{"formula": "AlN (aluminum nitride)", "case": "N_i–B_Al pair, q = +1, S = 1, approx. Cs point group", "xc": "HSE06", "remark": "the ground state is unsure", "N↑ − N↓ summed over all Al atoms [electrons]": 0.11, "N↑ − N↓ summed over all B atoms [electrons]": 0.05, "N↑ − N↓ summed over all N atoms [electrons]": 1.84}
{"formula": "alpha-aluminum oxide", "sg": "R-3c, No. 167", "case": "Mg_Al–F_O pair, charge state +1, total spin 1/2, approximate point group C1", "xc": "HSE06", "remark": "HSE06, which gave the structure, may spread the hole too far", "N↑ − N↓ summed over all Al atoms [electrons]": -0.02, "N↑ − N↓ summed over all F atoms [electrons]": 0.00, "N↑ − N↓ summed over all Mg atoms [electrons]": 0.01, "N↑ − N↓ summed over all O atoms [electrons]": 1.01}